Sn₂O₅S in P-42₁c, tetragonal by r2SCAN shifted to the HSE06 gap → direct optical absorption onset E_onset at 1 μm⁻¹ 4.67 eV, calculated absorption edge offset above Eg 0.09 eV, direct optical absorption onset E_onset at 10 μm⁻¹ 4.81 eV, α at 589 nm (direct transitions only) 0.00 per μm, η_max of an ideal 0.5 μm thick solar cell (direct transitions only) 0.0 %
α-PtO₂ in P6₃mc, hexagonal by r2SCAN+rVV10 shifted to the HSE06 gap → direct optical absorption onset E_onset at 1 μm⁻¹ 3.66 eV, calculated absorption edge offset above Eg 0.61 eV, direct optical absorption onset E_onset at 10 μm⁻¹ 3.83 eV, α at 589 nm (direct transitions only) 0.00 per μm, η_max of an ideal 0.5 μm thick solar cell (direct transitions only) 0.6 %
Cs2Li3GaSe4 in Ibam by r2SCAN+rVV10 shifted to the HSE06 gap → direct optical absorption onset E_onset at 1 μm⁻¹ 3.77 eV, calculated absorption edge offset above Eg 0.06 eV, direct optical absorption onset E_onset at 10 μm⁻¹ 4.03 eV, α at 589 nm (direct transitions only) 0.00 per μm, η_max of an ideal 0.5 μm thick solar cell (direct transitions only) 0.3 %
VSiF₆ in R-3, rhombohedral by r2SCAN+U shifted to the HSE06 gap → direct optical absorption onset E_onset at 1 μm⁻¹ 5.23 eV, calculated absorption edge offset above Eg 0.21 eV, direct optical absorption onset E_onset at 10 μm⁻¹ 10.15 eV, α at 589 nm (direct transitions only) 0.00 per μm, η_max of an ideal 0.5 μm thick solar cell (direct transitions only) 0.0 %
CuNi(SO4)2 in P21/c by r2SCAN+U shifted to the HSE06 gap → direct optical absorption onset E_onset at 1 μm⁻¹ 3.91 eV, calculated absorption edge offset above Eg 0.04 eV, direct optical absorption onset E_onset at 10 μm⁻¹ 4.12 eV, α at 589 nm (direct transitions only) 0.00 per μm, η_max of an ideal 0.5 μm thick solar cell (direct transitions only) 0.1 %
Li4SBr2 in P4122 by r2SCAN shifted to the HSE06 gap → direct optical absorption onset E_onset at 1 μm⁻¹ 4.58 eV, calculated absorption edge offset above Eg 0.39 eV, direct optical absorption onset E_onset at 10 μm⁻¹ 5.93 eV, α at 589 nm (direct transitions only) 0.00 per μm, η_max of an ideal 0.5 μm thick solar cell (direct transitions only) 0.0 %
NaAgCl2 in R-3m by r2SCAN shifted to the HSE06 gap → direct optical absorption onset E_onset at 1 μm⁻¹ 4.80 eV, calculated absorption edge offset above Eg 0.70 eV, direct optical absorption onset E_onset at 10 μm⁻¹ 5.86 eV, α at 589 nm (direct transitions only) 0.00 per μm, η_max of an ideal 0.5 μm thick solar cell (direct transitions only) 0.0 %
KAsBr4 in C2/c by r2SCAN+rVV10 shifted to the HSE06 gap → direct optical absorption onset E_onset at 1 μm⁻¹ 3.56 eV, calculated absorption edge offset above Eg 0.01 eV, direct optical absorption onset E_onset at 10 μm⁻¹ 3.73 eV, α at 589 nm (direct transitions only) 0.00 per μm, η_max of an ideal 0.5 μm thick solar cell (direct transitions only) 1.0 %